Calculated properties

We ran ωB97X-D3(BJ) on gaseous Co2(CO)8⁺ (doublet, rearranged, cation of: dicobalt octacarbonyl) and found that its Co–Co distance is 2.499 angstrom and its shortest d(Co–C) is 1.815 angstrom.